{"formula": "rubidium–cesium neutral-atom pair in isolation", "case": "head-on approach along the lowest potential curve found, at the stated c.m. energy", "xc": "scalar-relativistic MP2", "remark": "not checked against measurements", "apsis of the collision at 1000 eV [Å]": 0.703, "apsis of the collision at 3000 eV [Å]": 0.4942}
{"formula": "Si(100)-(2×1) with H-Si-Si-H surface dimers (one H per dimer atom)", "case": "reaction Ru(C6H6)(chd) → Ru(C6H6)* + chd (Ru(C6H6)(chd) = (benzene)(1,3-cyclohexadiene)ruthenium), supercell area of 1.18 nm²", "xc": "rev-vdW-DF2//r2SCAN+rVV10", "remark": "not checked against measurements", "reaction energy from the separated reactants to the separated products [eV]": 0.26}
{"formula": "orthorhombic LaMg2Ni", "sg": "#63", "case": "after r2SCAN structural relaxation, unit cell with a < c < b", "xc": "hybrid DFT (HSE06)", "ballistic conductance per unit area across the (001) plane [×10¹⁵ S/m²]": 0.361, "ballistic conductance per unit area across the (100) plane [×10¹⁵ S/m²]": 0.480, "ballistic conductance per unit area across the (010) plane [×10¹⁵ S/m²]": 0.242, "ballistic conductance per unit area across the (110) plane [×10¹⁵ S/m²]": 0.455, "ballistic conductance per unit area across the (101) plane [×10¹⁵ S/m²]": 0.460, "ballistic conductance per unit area across the (011) plane [×10¹⁵ S/m²]": 0.325}
{"formula": "hexagonal lanthanum oxide", "case": "P_O, 2d position, mixed 4 La + 3 O coordination, mean bond length 2.60 Å", "xc": "r2SCAN with HSE06 band edges", "remark": "r2SCAN misplaces the host's 4f levels; an unsure finite-size correction; the host's gap may be too narrow; this method missed its lab check", "transition level (5+/-) above E_v [eV]": 2.94, "transition level (5+/-) below E_c [eV]": 2.35}